DFT results

At the PBEsol level, RbMoSO6 (P312) shows a magnetic moment of 0.0 μ_B/atom.

According to r²SCAN, CrRu<sub>2</sub>Sn (R-3m, no. 166) has a magnetic moment of 0.0 μ_B/atom.

At the LDA level, Au<sub>2</sub>CrO<sub>2</sub> (P-3m1, no. 164) (remark: doubtful: the k-mesh, or the interpolation on it, may be too coarse) shows a magnetic moment of 0.5 μ_B/atom.

At the LDA level, VTe<sub>2</sub> (P-6m2, no. 187) (with the lattice vectors of MoTe<sub>2</sub>) shows a magnetic moment of 0.3 μ_B/atom.

According to LDA, Mn<sub>2</sub>CoZn (P4mm, no. 99) has a magnetic moment of 1.9 μ_B/atom.

At the PBEsol level, V<sub>3</sub>Fe<sub>5</sub> (R32, no. 155) (remark: doubtful) shows a magnetic moment of 0.7 μ_B/atom.

According to HSE06, MgCoGa (I4mm, no. 107) (with the lattice vectors of MgRuGa) has a magnetic moment of 0.5 μ_B/atom.

At the r²SCAN level, hexagonal Mn<sub>3</sub>Ge (P6<sub>3</sub>/mmc, no. 194) (uniaxial [0001] strain of -1.5%) shows a magnetic moment of 2.6 μ_B/atom. In the lab, unstrained Mn3Ge (D0_22, I4/mmm) shows a saturation moment per atom of 0.23 μB (298 K, composition Mn3.4Ge).

According to AM05, VCo<sub>2</sub> (Immm, no. 71) (with the lattice vectors of WCo<sub>2</sub>) has a magnetic moment of 0.5 μ_B/atom.

According to r²SCAN, MnNi (Pmma, no. 51) (with the lattice vectors of MnPt) has a magnetic moment of 0.0 μ_B/atom.

At the HSE06 level, LiFeCl<sub>6</sub> (P-1, no. 2) shows a magnetic moment of 0.0 μ_B/atom.

According to v2-sregTM, Mg<sub>3</sub>Mn<sub>3</sub>Se<sub>4</sub>Te<sub>2</sub> (P3m1, no. 156) ((0001) biaxial strain, ε = +3%) (remark: not the ground state) has a magnetic moment of 1.2 μ_B/atom.

At the optB88-vdW level, WMn<sub>2</sub>Pt (P4/mmm, no. 123) shows a magnetic moment of 0.5 μ_B/atom.

According to r2SCAN+rVV10, CoNiIn<sub>2</sub> (P4/mmm, no. 123) has a magnetic moment of 0.3 μ_B/atom.

According to r²SCAN, Hf4CoAg (P4/mmm) has a magnetic moment of 0.2 μ_B/atom.

At the PBEsol level, MnVCo6Ga4 (C2/m) shows a magnetic moment of 0.5 μ_B/atom.